Simulation summary

| formula | space group | method | remark | hole effective mass (harmonic mean over directions) [m_0] |
|---|---|---|---|---|
| LiBaSr3B3N6 | R-3m, #166 | AK13 | - | 0.974 |
| Ca2TiGeO6 | I4/m, #87 | r2SCAN | doubtful | 1.679 |
| FrInO2 | I-42d | r2SCAN+rVV10 | - | 2.342 |
| indium gallium antimonide InGa2Sb3 | Cmc21, #36 | TASK | - | 0.074 |